DFT results

Compound & Method & Remark & Thermochemical threshold Eth(0 K) [eV] \\
\hline
O-loss channel forming PF2⁻ in DEA to gaseous POF2 & r2SCAN-D4//ωB97X-D3(BJ) & not checked against measurements & 4.74 \\
electron-induced heterolytic cleavage CCl2I2 → CClI2⁺ + Cl⁻ in the gas phase & CCSD(T)//ωB97X-D3(BJ) & not checked against measurements & 6.90 \\
gas-phase dissociative ionization e⁻ + MoCl4(PMe3) → MoCl4 + PMe3⁺ + 2 e⁻ & B2GP-PLYP-D3(BJ)//ωB97X-D3(BJ) & not checked against measurements & 9.28 \\
the gas-phase dissociative electron attachment e⁻ + TaCpCl4 → TaCpCl3⁻ + Cl & ωB97M-V//ωB97X-D3(BJ) & not checked against measurements; a ground state's spin is unsure & 1.78 \\